{"compound": "CaMgCoSnS4", "space_group": "I-4m2", "method": "r2SCAN meta-GGA", "V/N [Å^3/atom]": 19.6}